rhombohedral As2O3 (#160) was studied in HSE06+D3, where its calculated direct gap E_g,dir equals 4.535 eV. When As2O3 (monoclinic, P21/c) is measured, the band gap is 4.0 eV.
Within r2SCAN, tetragonal InAl2P3 (#119) (+1% biaxial strain parallel to (001)) is found to have a perpendicular strain ε_⊥ along the (001) normal of -1.040 %.